With transition-state theory on HSE06-D3(BJ)//r2SCAN+rVV10, we obtain for the reaction [C4H7O2]* + Ru(EtCp)2 → EtCp* + [C4H7O2]Ru(EtCp) (Ru(EtCp)2 = bis(ethylcyclopentadienyl)ruthenium) at a full inhibitor layer of butanoic acid (bound by nPrCOOH + OH* → C4H7O2* + H2O; 3.4 per nm²) on amorphous SiO2 with 4.1 OH per nm² (1.45 nm² cell, gas at 10 Pa) (remark: not checked against measurements; a higher saddle may lie on the way; from a constrained structure, not a true saddle; one patch of a glass that a learned potential made; the by-product is still bonded; the separated products may be too high; the slab has a lower form; with estimated vibrations) a log10 of the net rate per site in s⁻¹ at 150 °C, for this reaction in the absence of competing ones of -46.3, a log10 of the net rate per site in s⁻¹ at 250 °C, for this reaction in the absence of competing ones of -38.1 and a log10 of the net rate per site in s⁻¹ at 350 °C, for this reaction in the absence of competing ones of -32.5.